With DFT (PBE), we obtain for Pb2ZrTiO6 [Amm2] a m$_{h}$* (harmonic average over directions) of 0.569 mₑ. With DFT (PBE), we obtain for Si$_{2}$CGe [R3m] (under biaxial strain of -1.6% in the (0001) plane) (remark: doubtful) a strain energy E$_{s}$ of 0.995 meV atom⁻¹.